Calculated properties

hydrogenated amorphous silicon carbonitride (SiCN:H) with 39% H (modelled as Si36N22C28H54), reaction Si-CH3 + H2 → Si-H + CH4 of one molecule with one Si-CH3 bond, at one 1.87 Å bond picked as typical, with the attacked Si bonded to 2 N and 2 C, and the leaving C to 3 H and 1 Si at angles of 107°, 111° and 115° to the bond by PBE0-D3(BJ) on r²SCAN+rVV10 geometries (remark: not checked against measurements; the glass is a bond-switching model) → pre-reaction complex (PRC) formation energy from the free gas molecule and the empty glass host -0.13 eV
p-OSG (SiCOH) with 2 CH3 per 3 Si (cell composition Si₂₇C₁₈O₄₅H₅₄), reaction Si-O + NH3 → Si-NH2 + H-O of one molecule with one Si-O bond, attack at the Si of one SiO3C1 unit, 1.64 Å bond picked for low saddle-point energy, leaving O shared by 2 Si with a bridging angle of 131° by r²SCAN on r²SCAN+rVV10 geometries (remark: not checked against measurements; the glass is a bond-switching model) → pre-reaction complex (PRC) formation energy from the free gas molecule and the empty glass host -0.19 eV